Computed values

Ba(NO3)Cl (Pnma) was studied in r2SCAN shifted to the HSE06 gap, where its refractive index in the long-wavelength limit equals 1.75, its ε_inf equals 3.05, its 589 nm refractive index equals 1.77, its long-wavelength birefringence equals 0.174, its optical birefringence at 589 nm equals 0.190 and its Abbe number Vd equals 40. tetragonal Ge2Mo was studied in r2SCAN, where its ε1 at 633 nm equals 34 and its ε2 at 633 nm equals 32. Within r2SCAN, Al5Cu2Mg (Immm) is found to have a D(EF) of 0.25 per eV per atom. Al3CoEr2 (P63/mmc) was studied in r2SCAN, where its Er 5d electron count per atom (filled states) equals 2.2, its occupied Er 5d band center relative to the Fermi level equals -2.13 eV, its Co 3d electron count per atom (filled states) equals 7.8, its occupied Co 3d band center relative to the Fermi level equals -1.79 eV, its Al 3p electron count per atom (filled states) equals 2.4 and its occupied Al 3p band center relative to the Fermi level equals -2.98 eV. Ir3Te2Se4 (C2/m) was studied in r2SCAN, where its bare intraband plasma frequency ħω_p equals 2.06 eV, its lowest principal unscreened plasma frequency equals 1.19 eV, its energy of the lowest-lying plasmon equals 21.35 eV, its solar absorptivity of the opaque material equals 53 %, its daylight transmittance of a 10 nm film equals 21 % and its hyperbolic window width equals 0.00 eV. Within r2SCAN+rVV10 shifted to the HSE06 gap, C12H11BrN2O2S (P-1) is found to have an index of refraction at 49° to the b-axis for a wavelength of 589 nm of 1.59, a refractive index for 589 nm light polarised at an angle of 32° to the a-axis of 2.05 and a n (λ = 589 nm, E at 41° to c) of 2.60. ScPd6Cu (Fm-3m) was studied in r2SCAN (remark: metallic, and in good metals electrons carry most of the heat), where its bulk-to-shear modulus ratio equals 3.78, its longitudinal sound velocity equals 4.64 km s⁻¹, its shear-wave speed cs equals 2.05 km s⁻¹, its vm equals 2.32 km s⁻¹, its Debye characteristic temperature equals 280 K and its minimum lattice contribution to the thermal conductivity equals 0.80 W m-1 K-1. Within r2SCAN+rVV10, HfInTe2 (R3m) is found to have an average volume per atom of 29.2 Å³ per atom. MgScZn2 (Cmcm) was studied in r2SCAN, where its Sc-3d N(EF) per eV per Sc atom equals 1.06 and its Zn-3d N(EF) per eV per Zn atom equals 0.010. Within r2SCAN, NiPd12Al3 (P4/mmm) is found to have a largest sphere-integrated spin magnetisation of 0.94 μ_B. ScGaBr4 (C2/m) was studied in r2SCAN+rVV10, where its formation enthalpy equals -1.42 eV per atom. Within r2SCAN, Pt12Y3Zr (P4/mmm) is found to have a mean Bader atomic volume of yttrium of 12.1 Å^3, a mean Bader atomic volume of zirconium of 11.4 Å^3 and a mean Bader atomic volume of platinum of 18.6 Å^3. BrCl5Cs6 (C2/m) was studied in r2SCAN+rVV10, where its [10−1] hole mass equals 2.0 mₑ. AgCaScTe3 (C2/m) was studied in HSE06, where its calculated Eg equals 0.71 eV. HfMg14Zn (Amm2) was studied in r2SCAN, where its DOS at EF with SOC equals 0.41 per eV per atom and its cohesive energy with SOC equals 1.93 eV per atom. Within r2SCAN+U+rVV10, lindbergite (MnC2O4·2H2O) is found to have a DOS effective mass md* of the conduction band of 2.9 mₑ, an effective density of states in the conduction band at 300 K of 1.3e+20 cm^-3, an energy offset of the next same-spin conduction band of 0.07 eV, a mh of 18 mₑ, a hole DOS mass mdh of 13 mₑ and a valence band effective density of states Nv at 300 K of 1.2e+21 cm^-3. Ni4Pt4V (P1) was studied in r2SCAN, where its V 3d electron count per atom (filled states) equals 3.8, its occupied V 3d band center relative to the Fermi level equals -2.58 eV, its Ni 3d electron count per atom (filled states) equals 8.8, its occupied Ni 3d band center relative to the Fermi level equals -2.02 eV, its Pt 5d electron count per atom (filled states) equals 9.0 and its occupied Pt 5d band center relative to the Fermi level equals -4.01 eV. CuGa6 (Cmcm) was studied in r2SCAN, where its bare intraband plasma frequency ħω_p equals 7.34 eV, its lowest principal unscreened plasma frequency equals 6.32 eV, its energy of the lowest-lying plasmon equals 14.15 eV, its plasmonic figure of merit −ε′/ε″ at 633 nm equals 1.2, its solar absorptivity of the opaque material equals 16 % and its daylight transmittance of a 10 nm film equals 10 %. Within r2SCAN, CsNaLaF5 (C2/c) is found to have a closest Na–F contact distance of 2.20 Å, a closest La–F contact distance of 2.31 Å and a closest Cs–F contact distance of 2.98 Å. BPt4 (I41/amd) was studied in r2SCAN, where its D(EF) equals 0.47 per eV per atom. Within r2SCAN, NiPdSc2 (P4/mmm) is found to have a formation enthalpy of -0.67 eV per atom. Within r2SCAN, AsC2Y4 (Cmcm) is found to have a bulk elastic modulus of 98 GPa. Br2ClITi2 (Pmn21) was studied in r2SCAN+U+rVV10, where its size of the spin moment per titanium atom with spin-orbit interaction included equals 1.56 μ_B. Ag5CaMg7 (Imm2) was studied in r2SCAN, where its D(EF) equals 0.37 per eV per atom.